First-principles data

crystal; case; theory; remark; result
(001) face of silicon (2×1 structure, rest of the surface covered with H); band of the rock of SiH3 bonded to Si (2 modes per cell) at the reacting site after the step Si2H6(g) → SiH3* + SiH3* (at neighbouring atoms of two dimers in one row (bare Si and bare Ge)), A_cell = 2.4 nm²; PBEsol; the product may have lower forms; harmonic wavenumber (intensity-weighted mean) 488 cm-1
reactant complex of the gas-phase protolysis Cu(iPr-amd) + CH3OH → Cu(CH3O) + HiPr-amd; "singlet; HiPr-amd: N,N'-diisopropylacetamidine, iPr-amd: N,N'-diisopropylacetamidinate"; ωB97X-D3(BJ); -; "entropy at 298 K and 1 bar relative to the separated reactants -177.4 J/(mol K); total Hirshfeld charge on the first reactant's atoms 0.06 e"
isolated neutral Ne–Br diatomic system; positive sign corresponds to δ+ on Br, lowest electronic state obtained; scalar-relativistic r2SCAN; -; dipole moment (2.8 Å apart) -0.19 D
elementary step BH2Cl* + * → BHCl* + H* on Mo(111); -; optB88-vdW//rev-vdW-DF2; "the same calculation in rev-vdW-DF2 missed its lab check; the barrier may be far too high, as the path may not begin at the reactant's lowest pose; a reactant or product has no intact minimum; further bonds break past the saddle"; "activation barrier from the adsorbed reactant 0.50 eV; energy of the transition state relative to the gas-phase reactant -2.00 eV"